First-principles data

Formula, Space group, Case, Functional, Remark, Result
(110) Rb4Hg2O surface, C2/m, d_slab = 12.3 Å, DFT-r2SCAN, -, average nearest-neighbor distance 2.730 Å; height difference between the highest and lowest nuclei in the film 11.04 Å; shortest interatomic distance 2.581 Å
(101) Hf2MnB2 surface, P4/mbm, d_slab = 5.8 Å, DFT-PBEsol, -, average nearest-neighbor distance 2.114 Å; height difference between the highest and lowest nuclei in the film 5.090 Å; shortest interatomic distance 1.714 Å
(110) ordered Mg0.5Zn0.5S surface, Pmn21, d_slab = 10.1 Å, DFT-HSE06, -, average nearest-neighbor distance 2.319 Å; height difference between the highest and lowest nuclei in the film 8.320 Å; shortest interatomic distance 2.211 Å
(010) MnPt2Zn8 surface, Immm, d_slab = 10.5 Å, DFT-r2SCAN, not the ground state, average nearest-neighbor distance 2.579 Å; height difference between the highest and lowest nuclei in the film 9.727 Å; shortest interatomic distance 2.526 Å
Mn2CrGeN, I4/mcm, "(100) surface, 5.2 Å film", DFT-PBEsol, -, average nearest-neighbor distance 1.953 Å; height difference between the highest and lowest nuclei in the film 4.305 Å; shortest interatomic distance 1.807 Å
(100) Mg2Cd3S3Se2 surface, Imm2, d_slab = 8.3 Å, DFT-HSE06, -, average nearest-neighbor distance 2.480 Å; height difference between the highest and lowest nuclei in the film 7.026 Å; shortest interatomic distance 2.390 Å
(110) rock-salt strontium polonide surface, -, d_slab = 11.9 Å, DFT-HSE06, -, average nearest-neighbor distance 3.355 Å; height difference between the highest and lowest nuclei in the film 9.838 Å; shortest interatomic distance 3.282 Å
(110) Ra2LaOsO6 surface, Fm-3m, d_slab = 9.1 Å, DFT-r2SCAN, not the ground state, average nearest-neighbor distance 2.168 Å; height difference between the highest and lowest nuclei in the film 8.539 Å; shortest interatomic distance 1.858 Å
(010) Ca3Mg2In2 surface, Immm, d_slab = 10.0 Å, DFT-r2SCAN, -, average nearest-neighbor distance 3.115 Å; height difference between the highest and lowest nuclei in the film 8.218 Å; shortest interatomic distance 2.849 Å
Ta2W3S10, Cm, "free-standing 2D crystal, number of layers: 1", r2SCAN+D3(BJ), -, average nearest-neighbor distance 2.416 Å; vertical distance between the top and bottom atoms 3.117 Å; a 3.246 Å; b 28.13 Å
(10-10) Ca2Au6Sb surface, P-3m1, d_slab = 11.0 Å, DFT-r2SCAN, -, average nearest-neighbor distance 2.806 Å; height difference between the highest and lowest nuclei in the film 9.518 Å; shortest interatomic distance 2.663 Å
(010) GaAl3P2Sb2 surface, Cm, d_slab = 8.2 Å, DFT-HSE06, -, average nearest-neighbor distance 2.419 Å; height difference between the highest and lowest nuclei in the film 6.991 Å; shortest interatomic distance 2.315 Å